Formula; Symmetry; Case; Theory; Remark; Result
surface reaction SiH3Cl(ads) → SiH3(ads) + Cl(ads) on Co/Si-terminated CoSi(100) initially covered with CH2CHCH2 at 3.4 per nm²; -; in-plane cell area 1.17 nm²; optB88-vdW//rev-vdW-DF2; "the same calculation in rev-vdW-DF2 missed its lab check on clean surfaces' barriers; the layer rearranges into a higher form than its reference, and a lower one may exist; it may split as it lands"; forward activation barrier from the adsorbed reactant 0.69 eV
KTO; Pm-3m, cubic; (1 0 0) slab, cubic perovskite structure, 16.0 Å slab, with a stepped cut in a cell of 5.64 × 5.64 Å, for the outermost K atom; DFT (r2SCAN); may depend on the slab's thickness; "net Bader charge 0.88 e; closest K-O contact 2.824 Å"
reduced-density amorphous InGaZnO4 (ρ = 4.75 g cm⁻³); -; "Zn atom (neighbours O at 2.00, 2.00, 2.04 and 2.18 Å; H at 1.88 Å; nearest metal In at 3.14 Å; 1.88 Å from the defect) at two interstitial H from a split H2 (charge 0; as one H on metal and a hydroxyl; the metals nearest to either H are Zn at 1.9 Å, In at 1.9 Å, Ga at 2.4 Å, In at 2.5 Å and Zn at 3.2 Å)"; DFT (r2SCAN); "such values missed their lab check; a learned potential made the glass"; "C_Q (e²qQ/h) of ⁶⁷Zn 12.3 MHz; ηQ 0.61"
aqueous-phase H3PO4 attack cleaving the Ge–N linkage of the GeF3-NH2 cluster representing an oxidized germanium nitride surface; -; plus 3 explicit H2O, etchant conc. 1 M, proceeding associatively; ωB97M-V/SMD//B3LYP-D4; "this method missed its lab check; in ωB97M-V/SMD it lies below a neighboring minimum, so is no barrier from that side"; G(TS1) − G(separated reactants) for Ge–O bond formation with H transfer at 25 °C 28.9 kJ mol⁻¹